Calculations on La3Mg3PtIn2 (P-62m) with r2SCAN yield an imaginary part of the dielectric constant due to interband transitions at 0.5 eV of 81, an imaginary part of the dielectric constant due to interband transitions at 0.75 eV of 37, an imaginary part of the dielectric constant due to interband transitions at 1 eV of 30, an imaginary part of the dielectric constant due to interband transitions at 1.25 eV of 23, an imaginary part of the dielectric constant due to interband transitions at 1.5 eV of 20 and an imaginary part of the dielectric constant due to interband transitions at 2 eV of 21.
With r2SCAN, we obtain for Sn (I41/amd) a tin electric field gradient (Vzz) of 10.4 ×10²¹ V/m² and a Sn quadrupolar asymmetry parameter ηQ of 0.10.
With r2SCAN+rVV10 shifted to the HSE06 gap, we obtain for K2TaBr6 (P21/c) a computed absorption onset energy minus bandgap of 0.12 eV, an optical absorption edge at 10 μm⁻¹ (direct transitions only) of 1.37 eV, a linear absorption coefficient (direct transitions, 589 nm) of 0.00 per μm and an ideal solar cell efficiency η (thickness L = 0.5 μm, direct absorption) of 11.5 %.
Calculations on Y2ScCu2 (P4/mbm) with r2SCAN yield a DOS at EF of 0.97 per eV per atom.